Simulation summary

AuCs5SOSe in #99 by LDA -> E_f -1.18 eV atom⁻¹
Hg5SSeTe3 in R3m by Stillinger-Weber (force field) (remark: without LO-TO splitting) -> highest-frequency Γ mode without LO–TO splitting 319 cm-1